First-principles data

compound  symmetry  case  theory  remark  result
Hf3RhCo2  P4/mmm  (110) surface, 8.9 Å film  PBEsol  -  N(E) within ~0.2 eV of EF 0.713 states/eV per atom; spin polarization ratio near the Fermi energy -1.00 %; maximum atom-resolved spin moment 0.185 μ_B
Li3In2  R-3m  (10-11) surface, 3.9 Å film  PBEsol  -  average nearest-neighbor distance ⟨dNN⟩ 2.884 Å; slab thickness d between the centres of the outermost atoms 3.576 Å; shortest interatomic contact 2.837 Å
tetragonal Ir₂RhCo₄Ni  No. 123  neutral Rh-on-Ir antisite (next to 8 Co and 4 Ni), supercell size: 32 atoms  r²SCAN  doubtful  total magnetization of the cell 46.58 μ_B
hexagonal PbAt₂  No. 186  -  HISS+SOC  -  calculated electronic band gap 0.82 eV
monoclinic Hf₂ZrSnS₈  No. 12  freestanding sheet, 1L nanosheet  HSE06+D3(BJ)  -  ionization energy 7.21 eV
(010) orthorhombic CsNa₂H₂F surface  No. 71  11.5 Å thick film  HSE06  -  surface energy σ 0.21 J m⁻²
(110) tetragonal InGaBi₂ surface  No. 122  4.6 Å thick film  r²SCAN  -  surface energy σ 0.30 J m⁻²
(001) monoclinic Ta₂WMo₈ surface  No. 12  13.6 Å thick film  PET-OMat-S (machine-learned potential)  -  surface energy σ 3.17 J m⁻²